Compound  Symmetry  System  Functional  Remark  Result
amorphous In-Ga-Zn oxide (In:Ga:Zn = 1:3:2)  -  O atom (bonded to 2 In and 1 Ga; 3.37 Å from the defect) at interstitial H (charge +1; as a hydroxyl; nearest metals Zn at 2.5 Å, In at 2.7 Å, Zn at 2.8 Å, Ga at 3.0 Å and Zn at 3.0 Å)  LAK on r²SCAN geometries  such values missed their lab check; a learned potential made the glass  electric quadrupole coupling constant C_Q of the O-17 nucleus 4.88 MHz
divanadium nitride (V2N)  No. 162  cobalt at an interstitial site (Co(i))  r²SCAN  -  q_Bader(Co) -1.29 e; μ(Co) 0.0 μB; defect relaxation volume 13.0 Å^3; d_min(Co-V) 2.04 angstrom
amorphous indium gallium zinc oxide with an atomic ratio of In:Ga:Zn = 1:1:2  -  Ga atom (neighbours O at 1.77, 1.78 and 1.83 Å; nearest metal Ga at 2.90 Å; 2.96 Å from the defect) at an O vacancy (charge +2; the missing O was bonded to 1 In, 1 Ga and 2 Zn; nearest metals Zn at 2.4 Å, In at 2.5 Å, Zn at 2.7 Å, Zn at 2.9 Å and Ga at 3.0 Å)  LAK ΔSCF on r²SCAN geometries  not checked against measurements; a learned potential made the glass; includes a lasting rearrangement of the glass; without the cell's charged background, about 0.2 eV higher per unit of positive charge  Ga 2p chemical shift in binding energy, referenced to the average of all Ga sites in the defect-free film 1.03 eV
the reaction CHCHO* → HCO* + CH* on W(110)  -  -  harmonic transition-state theory on RPBE//rev-vdW-DF2  -  log10 of the forward rate coefficient in s⁻¹ at 200 °C 6.7; log10 of the forward rate coefficient in s⁻¹ at 300 °C 7.8; log10 of the forward rate coefficient in s⁻¹ at 400 °C 8.6; log10 of the site-normalized backward rate constant in s⁻¹ at unit coverages, 300 °C -0.7
beta-Si3N4  P63/m  Fe on Si's site, charge -2, spin 2, about Cs symmetry, nucleus: N with 2 Si at 1.66 Å and 1 Fe at 1.97 Å, 1.97 Å from the atom with the most spin  HSE  -  ¹⁴N A-tensor eigenvalue of smallest magnitude 2.31 MHz; intermediate-magnitude principal value of the ¹⁴N hyperfine tensor 2.67 MHz; largest-magnitude principal value of the ¹⁴N hyperfine tensor 4.11 MHz; part of the ¹⁴N hyperfine constant a_iso due to core-electron spin polarization -0.46 MHz
the gas-phase reaction Lu(OMe)3 → Lu(OMe)2 + OMe  -  -  a collision-limit estimate on r²SCAN-D4//PBE0-D3(BJ)  not checked against measurements  upper-limit estimate of log10(k∞ / s⁻¹) at T = 200 °C -29.0; upper-limit estimate of log10(k∞ / s⁻¹) at T = 300 °C -20.8; upper-limit estimate of log10(k∞ / s⁻¹) at T = 400 °C -15.1
gaseous WPhCl4  -  name: tetrachloro(phenyl)tungsten  ωB97M-V//ωB97X-D3(BJ)  not checked against measurements  adiabatic electron affinity (EA_a) 3.21 eV
amorphous SiO2 with 4.1 OH/nm²  -  reaction O-[C5H15N2Si]* + MoCl5 → O-MoCl4* + [C5H15N2Si]Cl at a full inhibitor layer of tris(dimethylamino)(methyl)silane (bound by SiMe(NMe2)3 + H* → SiC5H15N2* + C2H7N; 1.4 per nm²), 1.45 nm² cell, gas at 10 Pa  transition-state theory on rev-vdW-DF2//r²SCAN+rVV10  not checked against measurements; one patch of a glass that a learned potential made; the adsorbed precursor is ionized, so this holds only at about one per cell; the slab has a lower form; with estimated vibrations  log10 k_fwd (k_fwd in s⁻¹, adsorbed reactant) at 400 °C -2.7
electron-induced heterolytic cleavage CrO2Cl(NH2) → CrO2(NH2)⁺ + Cl⁻ in the gas phase  -  -  r²SCAN-D4//ωB97X-D3(BJ)  not checked against measurements  thermochemical reaction threshold ΔE(0 K) 9.28 eV
gas-phase dissociative ionization e⁻ + BHMe → BMe⁺ + H + 2 e⁻  -  -  CCSD(T)//ωB97X-D3(BJ)  not checked against measurements  thermochemical reaction threshold ΔE(0 K) 11.90 eV
gas-phase DEA channel CuCl(PH3) + e⁻ → CuCl⁻ + PH3  -  -  B2GP-PLYP-D3(BJ)//ωB97X-D3(BJ)  not checked against measurements  thermochemical reaction threshold ΔE(0 K) 0.55 eV
amorphous WO3 with 4.1 OH per nm² (a model of tungsten's native oxide)  -  reaction [C4H12NSi]H* + HfCl4 → [C4H12NSi]HfCl3* + HCl at a full inhibitor layer of bis(dimethylamino)dimethylsilane (bound by SiMe2(NMe2)2 + 2 H* → SiC4H13N* + C2H7N; 2.0 per nm²), 1.46 nm² cell  optB88-vdW//r²SCAN+rVV10  not checked against measurements; from a constrained structure, not a true saddle; one patch of a glass that a learned potential made; other bonds change too; the products lie above the transition state; the reference layer relaxed to a lower form  ΔE‡ relative to the separated reactants -0.28 eV
rhodium dioxide (RhO2)  No. 136  -  optB88-vdW//rev-vdW-DF2  not checked against measurements; open d shells are described poorly without a U  heat of formation at 298 K from solid rhodium and O2 gas at 1 bar, with harmonic phonons -1.000 eV/atom
amorphous Mo48Si12C40 (a-Mo48Si12C40)  -  melt-quenched  GGA-PBEsol  some light atoms bonded to each other; a learned potential made the glass  total DOS per atom at the Fermi energy 0.46 states/(eV atom)
perovskite modification of SrHfO3  -  (110) film at 0% biaxial strain, space group P-1, pseudocubic axes a ≤ b  PBEsol on r²SCAN+rVV10 geometries  not checked against measurements  average Born effective charge of O along the a axis -2.73 e; average Z*bb(O) -2.75 e; average Born effective charge of O along the c axis -2.75 e
tetragonal BaTiO3  P4mm  N on O's site, on the 2c site with 2 Ti neighbours at a mean 1.99 Å  DD-RSH-CAM  the perfect host is probably unstable at 0 K  distance between N and its nearest neighbor O in the +5 charge state 1.21 angstrom; distance of the N atom from the lattice site, charge +5 1.04 angstrom; distance between N and its nearest neighbor O in the +4 charge state 1.28 angstrom; distance of the N atom from the lattice site, charge +4 1.68 angstrom; distance between N and its nearest neighbor O in the +3 charge state 1.40 angstrom; distance of the N atom from the lattice site, charge +3 1.52 angstrom
the reaction CH3C(CH)CH2* → CH2C(CH)CH2* + H* on Al/Ir-terminated IrAl(110)  -  -  r²SCAN+rVV10//rev-vdW-DF2  the same calculation in rev-vdW-DF2 missed its lab check  activation energy from the adsorbed reactant 0.88 eV
amorphous MgSiO3  -  reaction Mg-O + HF → Mg-F + H-O of one molecule with one Mg-O bond, lowest found in a search over such bonds  r²SCAN+rVV10  this method missed its lab check on reaction energies; a learned potential made the glass; the search is unsure in glasses with a metal  energy change on reaction, starting from the free gas and the gas-free glass (negative when favoured) -1.77 eV
clean Ru(0001) vs. a-Si3N4 bearing 4.3 NH2/nm² and 4.3 NH/nm²  -  initial uptake of bis(ethylcyclopentadienyl)ruthenium after the inhibitor bis(dimethylamino)dimethylsilane (100 Pa; a layer with a one-molecule gap in each cell wherever it stays), precursor at 10 Pa  transition-state theory on optB88-vdW//r²SCAN+rVV10 (no better than guessing on published processes)  r2SCAN+rVV10 missed its lab check on sticking probabilities; first steps on ideal surfaces, not a film's selectivity; one patch of a glass that a learned potential made; the slab has a lower form; this approach missed its lab check on selectivity; uptake on Ru(0001) may be too high; uptake on Si3N4 is rough  log10 of the ratio of the uptake rate on Ru(0001) to that on Si3N4 at 150 °C 20.4; log10 of the ratio of the uptake rate on Ru(0001) to that on Si3N4 at 250 °C 17.5; log10 of the ratio of the uptake rate on Ru(0001) to that on Si3N4 at 350 °C 15.5
electron-induced heterolytic cleavage AlClBr2 → AlBr2⁺ + Cl⁻ in the gas phase  -  -  ωB97M-V//ωB97X-D3(BJ)  not checked against measurements  thermochemical reaction threshold ΔE(0 K) 8.84 eV
Si3Ge in the P-4m2 structure with 1.04% substitution of Si by Ga (3.8×10²⁰ cm⁻³)  -  ordered alloy, periodic array of neutral dopants, site beside 2 Si and 2 Ge, at the undoped r2SCAN lattice, site symmetry mm2, no spin-orbit coupling  LAK on r²SCAN geometries  not checked against measurements; another form is close in energy, and other methods may prefer it  penetration of the Fermi level into the valence band of the impurity-free host with as many holes in a uniform negative background 0.182 eV
TiN (100), bare  -  reaction [C5H7O2]* + Ru(chd)(CO)3 → [C5H7O2]Ru(chd)(CO)2* + CO (Ru(chd)(CO)3 = tricarbonyl(1,3-cyclohexadiene)ruthenium) at a full inhibitor layer of acetylacetone (enol) (bound by Hacac → C5H7O2* + ½ H2; 3.4 per nm²), 1.78 nm² cell, gas at 10 Pa  transition-state theory on r²SCAN+rVV10  not checked against measurements; a structure isn't fully relaxed; from a constrained structure, not a true saddle; its electronic state is in doubt; the final products' energy is unknown; with estimated vibrations  log10 of the net rate per site in s⁻¹ at 150 °C, ignoring competing reactions -63.3; log10 of the net rate per site in s⁻¹ at 250 °C, ignoring competing reactions -51.7; log10 of the net rate per site in s⁻¹ at 350 °C, ignoring competing reactions -43.9
4-layer WS2 nanosheet with AbA–BcB–AbA–BcB interlayer registry  -  sites lettered from the bottom, anions in capitals  r²SCAN+rVV10  not checked against measurements  interlayer binding energy per interface 22.20 meV Å⁻²
a free-standing (101) film of 5 cation layers cut from tetragonal (P42/nmc) Hf0.5Zr0.5O2  -  indexed on a 3.6 × 3.6 × 5.2 Å cell, Hf and Zr in alternate planes, with 1 H2O taken up on each face per 45 Å² cell  PBEsol on r²SCAN+rVV10 geometries  not checked against measurements  formation energy relative to monoclinic P21/c bulk and gas-phase H2O at 0 K 282.1 meV per cation; relative energy of the parent bulk polymorph, referenced to bulk monoclinic P21/c 106.6 meV per cation
single lithium atom on free-standing graphene with a C monovacancy under a 6% biaxial tensile strain  -  where it lands  r²SCAN+rVV10  -  QTAIM charge of Li 0.90 e; μ_Li (Hirshfeld) 0.09 μB; net spin magnetization 3 μB; shortest Li–C interatomic distance 2.13 angstrom
gaseous RuFCl  -  name: chlorofluororuthenium  PBE0-D3(BJ)//ωB97X-D3(BJ)  not checked against measurements  vertical ionisation energy (VIE) 10.29 eV; AIE 10.01 eV; vertical EA 2.07 eV; adiabatic electron affinity (EA_a) 2.14 eV; VDE (anion) 2.25 eV
gaseous Ru(C6H6)2  -  name: bis(benzene)ruthenium  r²SCAN-D4//ωB97X-D3(BJ)  not checked against measurements; the ion is at best metastable  vertical photodetachment energy of the anion in its rearranged form 1.16 eV
Mo(110) with one threefold-site O atom per two top-layer Mo atoms (2×1 periodicity)  -  C atom (bonded to 3 H and O) of intact adsorbed MeOH, coverage 0.89 per nm²  PBEsol ΔSCF on r²SCAN+rVV10 geometries  -  C 1s binding energy (referenced to the Fermi level, calibrated to one measured line) 286.58 eV
H2SO4-assisted hydrolysis of the Si–N bond in the silicon nitride cluster model Si(OH)3-NH2 in aqueous solution  -  3 further explicit waters, etchant at 1 mol/L, its parts already together, associative path  ωB97M-V/C-PCM//B3LYP-D4  this method missed its lab check; the change with temperature is unreliable; ωB97M-V's Si-N barriers are far below those from measured etch rates  log10 of the per-bond transition state theory rate in s⁻¹ at 80 °C with 1 M preformed etchant complex 9.1; log10 of the per-bond transition state theory rate in s⁻¹ at 160 °C with 1 M preformed etchant complex 9.6
otherwise clean Si(001)-2×1, calculated in a cell of four dimers  -  reaction H* + H* → H2(g) (recombinative desorption) at the two atoms of one dimer (Si-H and Si-H), 1.18 nm² cell  RPBE//r²SCAN+rVV10  r2SCAN+rVV10 missed its lab check on barriers  activation energy barrier (Ea) 2.32 eV; reverse barrier height with respect to the products in their adsorbed state 0.62 eV
4-layer WSe2 slab in the AbA-BcB-CaC-AcA configuration  -  sites lettered from the bottom, anions in capitals  LDA  not checked against measurements  vertical distance between the adjacent surface atomic planes of layers 1 and 2, counted from the bottom 3.081 angstrom; vertical distance between the adjacent surface atomic planes of layers 2 and 3, counted from the bottom 3.088 angstrom; vertical distance between the adjacent surface atomic planes of layers 3 and 4, counted from the bottom 3.064 angstrom
the gas-phase reaction TeCl(hmds) → TeCl + hmds  -  hmds: bis(trimethylsilyl)amido  r²SCAN-D4//PBE0-D3(BJ)  not checked against measurements; spin-orbit coupling is treated only roughly  bond-breaking enthalpy at 298 K 235.0 kJ mol⁻¹